Formula  Symmetry  Theory  Heat of formation [eV per atom]
NbReSi  P-62m, no. 189  r²SCAN  -0.6
TaRh2Pd  I4/mmm, no. 139  r²SCAN  -0.5
M-DyNbO4  -  HSE06  -3.3
Pr2BiN  P4/nmm, no. 129  r²SCAN  -1.4
Mg2Rh3Si  P4132, no. 213  r²SCAN  -0.6
Ni3(PO4)2·8H2O  C2/m, no. 12  r²SCAN+U+rVV10  -1.4
Mg2In5  C2/c, no. 15  r²SCAN  0.0
BaZrTeO6  P-31c, no. 163  r²SCAN+rVV10  -2.6
MnNi4  Cmmm  r²SCAN  -0.2
Ti2Rh3Cu  P4/mmm, no. 123  r²SCAN  -0.7
Zr18B  R-3m, no. 166  r²SCAN  0.0
Ti7SnNb8Sb8O48  P1  r²SCANh  -2.6